Simulation summary

When B3 beryllium telluride (temperature: 600, bands: hse06, carriers: electrons, doping: 19) is calculated with strained cells' stresses (r²SCAN+rVV10), the longitudinal elastic constant supplied to AMSET is 118 GPa.

When the (021) surface of LaCu2Sb2 [Cmcm] is calculated with r²SCAN+rVV10, the work function Φ is 4.3 eV.

We ran HSE06, with a core hole on orthorhombic Ce2ThO6 [Immm] and found that its difference between the highest and lowest site-resolved oxygen 1s binding energies in HSE06 is 0.07 eV.

We ran r²SCAN+U on Tl2TiO3 [Pnma] and found that its G is 15 GPa and its Young's modulus E is 37 GPa.